Calculated properties

Task: estimate the GGA-PBEsol result for the band of the bend of OH bonded to Hf (the higher in wavenumber of 2 such; one mode per cell) at the reacting site before the step O-HfCl(OH)2* + H2O → O-Hf(OH)3* + HCl (earlier: HfCl4 binds at O-H and loses Cl as HCl, then H2O replaces the grafted group's Cl with OH, releasing HCl (twice)) on α-cristobalite SiO2(101) with 4.9 single silanols per nm² (1.6 nm² cell) (remark: such values missed their lab check in r2SCAN+rVV10; less sure, as it couples to atoms that were held).
Answer: harm. freq. 731 cm-1